Computed values

O at the coincidence interface of Mo(110) with Ta-terminated WC-type TaN(0001), one solute atom per 1.05 nm², matched at 15:14 surface cells, rotated by 0.4°, TaN strained by 1.4% and -0.7% by RPBE (remark: not checked against measurements; an idealized interface, with no sites tried inside the TaN) => solute binding energy at the most stable site relative to an interstitial site in bulk Mo, negative if bound -2.29 eV
B at the Σ17 (530)/[001] STGB of body-centered cubic Mo, solute coverage of one atom per 0.87 nm² by GGA-PBEsol (remark: the same calculation in r2SCAN missed its lab check) => solute binding energy at the most stable site relative to an interstitial site in bulk Mo, negative if bound -3.19 eV
H at the coincidence interface of Mo(001) with TiN(001), one solute atom per 0.79 nm², matched at 8:9 surface cells, rotated by 45°, TiN strained by -0.7% and -0.7% by r²SCAN (remark: not checked against measurements; an idealized interface, with no sites tried inside the TiN) => solute binding energy at the most stable site relative to an interstitial site in bulk Mo, negative if bound -0.74 eV
hydrogen at the coincidence-lattice interface of molybdenum (110) with the (0001) face of β-phase Si₃N₄, most favourable interstitial site, a single solute atom per 1.05 nm², 15:2 in-plane cell ratio, misoriented by 19.5°, Si₃N₄ strained 3.6%/1.5% by r²SCAN (remark: not checked against measurements; an idealized interface, with no sites tried inside the Si3N4) => energy change on moving the solute from an interstitial site in bulk Mo to the segregation site -1.09 eV
C at the coincidence interface of Mo(110) with Ti(0001), one solute atom per 1.05 nm², matched at 15:14 surface cells, rotated by 0.4°, Ti strained by 1.4% and -0.6% by RPBE (remark: not checked against measurements; an idealized interface, with no sites tried inside the Ti; the partner has distorted) => solute binding energy at the most stable site relative to an interstitial site in bulk Mo, negative if bound -2.42 eV